LDA gives a parallel bilayer of WS2 in AbA BcB stacking (under a vertical pressure of 0.5 GPa, sites lettered from the bottom, anions in capitals) (remark: not checked against measurements) an interlayer spacing between the facing atomic planes of 2.875 Å, an electrostatic potential step (vacuum above minus below) of -90.0 mV, an interlayer shear mode of rigid layers of 21.5 cm-1, an interlayer breathing mode of rigid layers of 32.9 cm-1, a splitting of the top two valence bands at K of 104 meV and a mean electrostatic potential at the upper layer's atoms minus the lower's of -88.2 mV.